First-principles data

4H-SiC, fluorine-for-carbon substitution paired with a silicon-on-carbon antisite, 4H polytype, charge 0, spin 1/2, on the quasi-cubic site of C and the quasi-cubic site of C, about C1 symmetry, nucleus: Si with 4 Si at 2.17 to 2.21 Å, part of the defect, 3.51 Å from the atom with the most spin | DD-PBE0 on HSE06 geometries (remark: the isotropic part lacks core polarization) | isotropic hyperfine interaction with the ²⁹Si nucleus: -12.6 MHz | ²⁹Si anisotropic hyperfine parameter b (with A∥ = a + 2b): -2.10 MHz
diamond cubic Si (Fd-3m, #227), substitutional gold impurity paired with a manganese interstitial defect, charge -1, spin 5/2, about C3v symmetry, nucleus: Si with 3 Si at 2.33 to 2.39 Å, 1 Au at 2.43 Å and 1 Mn at 2.76 Å, 2.76 Å from the atom with the most spin, mean of 3 alike | PBEsol on HSE06 geometries (remark: not a gapped ground state in this method; sensitive to the k-mesh; rough, as it's sensitive to the k-mesh; the isotropic part lacks core polarization) | isotropic hyperfine interaction with the ²⁹Si nucleus: -1.78 MHz | ²⁹Si anisotropic hyperfine parameter b (with A∥ = a + 2b): -1.88 MHz
HfSiO4 (I4_1/amd, #141), vanadium-for-hafnium substitution, charge -2, spin 3/2, about C2v symmetry, nucleus: Si with 4 O at 1.60 to 1.64 Å, 3.49 Å from the atom with the most spin, mean of 2 alike | r2SCAN on HSE06 geometries (remark: the isotropic part lacks core polarization) | isotropic hyperfine interaction with the ²⁹Si nucleus: -1.88 MHz | ²⁹Si anisotropic hyperfine parameter b (with A∥ = a + 2b): -0.36 MHz
beta-Si3N4, carbon-for-nitrogen substitution paired with a magnesium-for-silicon substitution, charge 0, spin 1/2, on the N site with 3 Si at a mean 1.73 Å, about C1 symmetry, nucleus: Si with 3 N at 1.71 to 1.73 Å and 1 C at 1.91 Å, 1.91 Å from the atom with the most spin, the lower in isotropic coupling's size of 2 such | DD-PBE0 on HSE06 geometries (remark: the isotropic part lacks core polarization) | isotropic hyperfine interaction with the ²⁹Si nucleus: 16.1 MHz | ²⁹Si anisotropic hyperfine parameter b (with A∥ = a + 2b): -2.08 MHz
monoclinic ZrO2 (P21/c), Si on Zr's site next to Si on Zr's site, charge +1, spin 1/2, about C1 symmetry, nucleus: Si with 4 O at 1.64 to 1.66 Å, part of the defect, 2.89 Å from the atom with the most spin | HSE06 hybrid DFT (remark: the isotropic part lacks core polarization) | isotropic hyperfine interaction with the ²⁹Si nucleus: 17.1 MHz | ²⁹Si anisotropic hyperfine parameter b (with A∥ = a + 2b): -0.59 MHz